Calculated properties

Na6S2Se [No. 139] by DFT (PBEsol) → long-wavelength refractive index (mean over directions) 1.923, birefringence (extraordinary less ordinary index) -0.001